Crystal	System	Theory	Remark	Result
SiI₂N(C(CH₃)(NCH₃))(CH₃)* + I* formation from SiI₃N(C(CH₃)(NCH₃))(CH₃)* on (110)-oriented, Co/Si-terminated CoSi₂	-	harmonic transition-state theory on optB88-vdW//rev-vdW-DF2	the same calculation in rev-vdW-DF2 missed its lab check on barriers; a lower, chelated state may have been missed; the saddle has no imaginary mode on a rigid slab; DFT didn't follow the whole path	base-10 logarithm of the forward reaction rate constant in s⁻¹ at 200 °C 12.0; base-10 logarithm of the forward reaction rate constant in s⁻¹ at 300 °C 12.0; base-10 logarithm of the forward reaction rate constant in s⁻¹ at 400 °C 12.1
reaction H2* + Cl* → HCl* + H* on Ru/Si-terminated CsCl-type RuSi(110) precovered with 8.2 Cl per nm²	0.97 nm² of surface per periodic cell	harmonic transition-state theory on optB88-vdW//rev-vdW-DF2	the same calculation in rev-vdW-DF2 missed its lab check on clean surfaces' barriers; the layer rearranges into a higher form than its reference, and a lower one may exist; the surface itself rearranges; the layer has a lower arrangement that the search missed; the search may have missed a lower arrangement of the layer	log10 k_fwd (s⁻¹ per site, unit coverages) at 200 °C 2.6; log10 k_fwd (s⁻¹ per site, unit coverages) at 300 °C 4.3; log10 k_fwd (s⁻¹ per site, unit coverages) at 400 °C 5.6
acac ligand detachment from Ru(acac)3* to give Ru(acac)2* + acac* on Ru(0001) with O preadsorbed at 5.0 × 10¹⁴ atoms/cm²	1.59 nm² cell, acac: acetylacetonate	harmonic transition-state theory on RPBE//rev-vdW-DF2	the barrier may be far too high, as the path may not begin at the reactant's lowest pose; DFT didn't follow the whole path; may be too fast, as any rise to the separated fragments isn't counted; the reactant is unbound in this method, so this means little	base-10 logarithm of the forward reaction rate constant in s⁻¹ at 200 °C 2.6; base-10 logarithm of the forward reaction rate constant in s⁻¹ at 300 °C 4.3; base-10 logarithm of the forward reaction rate constant in s⁻¹ at 400 °C 5.6
cleavage of AlClI₃* into AlClI₂* and I* on Al/Cu-terminated η2-CuAl(001) (setting with b shortest and a longest)	-	harmonic transition-state theory on optB88-vdW//rev-vdW-DF2	the same calculation in rev-vdW-DF2 missed its lab check on barriers	base-10 logarithm of the forward reaction rate constant in s⁻¹ at 200 °C 12.1; base-10 logarithm of the forward reaction rate constant in s⁻¹ at 300 °C 12.1; base-10 logarithm of the forward reaction rate constant in s⁻¹ at 400 °C 12.1; log10 of the backward rate constant in site⁻¹ s⁻¹ at 300 °C and unit coverages 10.2
the reaction Ni(Me-amd)2* → Ni(CH3NC(CH3)NCH2)(Me-amd)* + H* on Ni/Si-terminated NiSi(111) precovered with 7.8 Ni per nm²	1.54 nm² cell, Me-amd: N,N'-dimethylacetamidinate	harmonic transition-state theory on RPBE//rev-vdW-DF2	the surface itself rearranges; may be too fast, as any rise to the separated fragments isn't counted	base-10 logarithm of the forward reaction rate constant in s⁻¹ at 200 °C -1.0; base-10 logarithm of the forward reaction rate constant in s⁻¹ at 300 °C 1.1; base-10 logarithm of the forward reaction rate constant in s⁻¹ at 400 °C 2.6; log10 γ at 300 °C, γ = reaction probability per gas-surface collision -0.5
elementary step *CH₃CCHCCH₂ → *CH₃CCHCCH + *H over Sc/Si-terminated ScSi(010) (lattice parameters ordered c < a < b)	-	harmonic transition-state theory on r²SCAN+rVV10//rev-vdW-DF2	the same calculation in rev-vdW-DF2 missed its lab check on barriers	base-10 logarithm of the forward reaction rate constant in s⁻¹ at 200 °C 3.9; base-10 logarithm of the forward reaction rate constant in s⁻¹ at 300 °C 5.6; base-10 logarithm of the forward reaction rate constant in s⁻¹ at 400 °C 6.8; log10 of the backward rate constant in site⁻¹ s⁻¹ at 300 °C and unit coverages 5.6
reaction between surface-bound TiF₄ and Si that leaves TiF₃ and SiF adsorbed on a Ti₅Si₃(0001) surface terminated by both silicon and titanium	-	harmonic transition-state theory on optB88-vdW//rev-vdW-DF2	the same calculation in rev-vdW-DF2 missed its lab check on barriers; the program warned about an electronic state; a lower path, on which other bonds change too, may exist	log10 k_fwd (s⁻¹ per site, unit coverages) at 200 °C -2.3; log10 k_fwd (s⁻¹ per site, unit coverages) at 300 °C 0.3; log10 k_fwd (s⁻¹ per site, unit coverages) at 400 °C 2.2; log10 of the backward rate constant in site⁻¹ s⁻¹ at 300 °C and unit coverages 0.7
reaction Co(tmeda)Cl2* → CoCl2* + tmeda* on Co/Si-terminated CoSi(100) precovered with 20.5 Co per nm²	1.56 nm² cell, tmeda: tetramethylethylenediamine	harmonic transition-state theory on r²SCAN+rVV10//rev-vdW-DF2	the same calculation in rev-vdW-DF2 missed its lab check on clean surfaces' barriers; the energy of spin polarization is rev-vdW-DF2's; an adsorbed state may be short-lived; it may split as it lands; only an estimate, as no saddle converged; the slab's lower magnetic state isn't used; may be too fast, as any rise to the separated fragments isn't counted; may be off by tenths of an eV, from the treatment of spin	base-10 logarithm of the forward reaction rate constant in s⁻¹ at 200 °C 11.2; base-10 logarithm of the forward reaction rate constant in s⁻¹ at 300 °C 11.7; base-10 logarithm of the forward reaction rate constant in s⁻¹ at 400 °C 12.1